{"formula": "Pt6CrNb", "sg": "P4/mmm, tetragonal", "case": "vanadium replacing Cr, 1 out of 4", "xc": "PET-OMat-S (machine-learned potential)", "substitution energy E_sub [eV]": -0.5}
{"formula": "La5Pb3C", "sg": "P63/mcm", "case": "N substituting for C, 1 in 4", "xc": "BEEF-vdW", "remark": "doubtful: it includes the strain energy of another functional's geometry", "substitution energy E_sub [eV]": -2.3}
{"formula": "In4ScN5", "sg": "Cm, monoclinic", "case": "Sn replacing In (site 4 of 4), 1 out of 12", "xc": "SCAN+rVV10", "remark": "doubtful: it includes the strain energy of another functional's geometry", "substitution energy E_sub [eV]": 0.5}
{"formula": "MnGa5", "sg": "I4/mcm", "case": "Zn substituting for Ga (9-fold site), 1 in 20", "xc": "DFT-PBEsol", "substitution energy E_sub [eV]": 0.4}